Simulation summary

## tetragonal Sr2AuH6 (I4/mmm, no. 139)
DFT-PBEsol results
density: 5.98 g/cm³
states at Fermi level: 0.10 per eV per atom

## KMgH3 (Pm-3m)
r2SCAN+rVV10 results
computed band gap: 3.21 eV

## tetragonal Cs2CeI4Cl2 (I4/mmm, no. 139)
DFT-r2SCAN results
net moment: 0.00 μB per atom

## tetragonal Pb2SnGeTe4 (P4/mmm, no. 123)
DFT-HSE06 results
computed band gap: 0.00 eV

## Sn4SCl6 (Imm2)
HSEsol results
net moment: 0.00 μB per atom

## monoclinic Tl2VF6 (C2/m, no. 12)
r2SCAN+U results
energy of formation: -2.64 eV per atom

## LiFeNbO4 (Cm)
r2SCAN+U results
volume: 11.2 Å³ per atom

## Tl3Fe5O9 (C2)
DFT-r2SCAN results
density: 7.36 g/cm³
cohesive energy: 4.62 eV/atom

## monoclinic KBiClF6 (Cm, no. 8)
DFT-HSE06 results
computed least direct gap: 2.73 eV

## V6OsZn (Pm-3)
DFT-r2SCAN results
net moment: 0.00 μB per atom

## monoclinic Sm4Fe3PdO12 (P2_1/c, no. 14)
DFT-r2SCAN results
volume: 11.8 Å³ per atom

## Zn2Al2S5 (R-3m)
r2SCAN+rVV10 results
density: 3.33 g/cm³
cohesive energy: 3.93 eV/atom

## orthorhombic Hg3Au2S4 (Pban, no. 50)
DFT-r2SCAN results
energy of formation: -0.17 eV per atom

## monoclinic TlMnSe2 (C2/m, no. 12)
DFT-r2SCAN results
energy of formation: -0.58 eV per atom

## AgFe3CrSe5 (Cm)
DFT-r2SCAN results
density: 5.46 g/cm³
energy above competing phases: 98 meV/atom
cohesive energy: 3.68 eV/atom

## tetragonal KPN2 (I-42d, no. 122)
DFT-r2SCAN results
energy of formation: -0.71 eV per atom

## spinel Lu2CdSe4
HSE06+D3 results
net moment: 0.00 μB per atom

## rhombohedral V8O7F2 (R-3m, no. 166)
r2SCAN+rVV10 results
net moment: 0.00 μB per atom

## tetragonal SrAgPoF (P4/nmm, no. 129)
r2SCAN+rVV10 results
energy of formation: -2.03 eV per atom

## orthorhombic CsNa2Sb (Pmmn, no. 59)
DFT-HSE06 results
computed band gap: 0.92 eV

## NdNbB2S (P3m1)
DFT-PBE results
volume: 14.1 Å³ per atom

## Tl2NiF4 (I4/mmm)
r2SCAN+U results
net moment: 0.00 μB per atom

## K2BeS2 (Ibam)
DFT-HSE06 results
computed band gap: 4.31 eV

## Cs2Rh3Nb3Te12 (P1), no spin
r2SCAN+rVV10 results
density: 5.69 g/cm³
cohesive energy: 4.11 eV/atom